compound	case	method	remark	result
wurtzite Al0.67Sc0.33N (0001) film on a Pt(111) bottom contact and under a W(110) top contact, electrodes shorted	8 cation planes thick, ordered alloy with zigzag chains of the rarer cation, fcc Pt and bcc W strained to fit the film, abrupt single-domain model, polarized toward the top interface	RPBE on r²SCAN+rVV10 geometries	not checked against measurements; an electrode reconstructed	Ez in the film (+z along the out-of-plane polarization) -1.8 MV/cm
bare Al(111)	band of the skeletal bend at C bonded to Al and O (mixed with the skeletal bend at Al bonded to 9 Al and C; motion of the slab's own bonds; one mode per cell) at the reacting site after the step Mo(CO)6 → Mo(CO)5* + CO*, 1.1 nm² cell	DFT-PBEsol	such values missed their lab check in r2SCAN+rVV10; the product may have lower forms	band position (harmonic approximation) 286 1/cm